First-principles data

Compound & Symmetry & System & Method & Perpendicular distance d⊥ above the bulk-terminated terrace [Å] & Shortest H-Cu interatomic distance [Å] \\
\hline
Cu & Fm-3m & adsorbed atomic H on the (111) surface, unreconstructed, with the B step (close-packed, with a triangular microfacet), on the vicinal (332) surface with terraces 11.7 Å wide, one H per 7.6 Å of step, with H in the terrace's middle, in an hcp hollow, bonded to 3 Cu of the terrace & GGA-PBEsol & 0.93 & 1.72 \\